Computed values

Q: What does GGA-PBEsol give for half-Heusler BiNiZr?
A: The theoretical electronic band gap is 0.00 eV.

Experimentally, AlHfPd2 (Fm-3m) has a band gap of 0 eV (L2_1, a metal, no gap).
Q: What does PBEsol+DMFT give for Heusler AlHfPd2?
A: The theoretical electronic band gap is 0.00 eV.

Q: What does r²SCAN give for a thin (10-10)-oriented layer of RuSiZn2 (about 10 Å thick, orientation given in the ordered crystal's axes, with cobalt in place of the outermost ruthenium)?
A: The theoretical electronic band gap is 0.00 eV.

Q: What does GGA-PBEsol give for Rb2VF2Cl4 (C2/m)?
A: The theoretical electronic band gap is 0.39 eV.

Task: estimate the PBEsol+DMFT result for As3Co4Mg2P (Amm2).
Answer: theoretical electronic band gap 0.00 eV

Task: estimate the PBEsol+DMFT result for Mn3Fe2Ge3 (Fmmm).
Answer: theoretical electronic band gap 0.00 eV

Q: What does r2SCAN+SOC give for a two-dimensional structure of Mo2ReSSe5 (Cm) (layer count 2)?
A: The theoretical electronic band gap is 0.00 eV.

Q: What does GGA-PBEsol give for In2O5V (Cmcm)?
A: The theoretical electronic band gap is 0.00 eV.

Q: What does vdW-DF-cx give for a two-dimensional structure of MoNbSe3Te (Pmn21) (layer count 3)?
A: The theoretical electronic band gap is 0.00 eV.

Task: estimate the GGA-PBEsol result for the (010) surface of CuPd4Sn (C2/m) (8.6 Å thick).
Answer: theoretical electronic band gap 0.00 eV

Q: What does HSEsol give for the (010) surface of AuCdCs2O (P21/m) (9.7 Å thick)?
A: The theoretical electronic band gap is 0.75 eV.

Task: estimate the WC result for the (001) surface of diyttrium tritelluride (Fddd) (19.3 Å thick).
Answer: theoretical electronic band gap 0.76 eV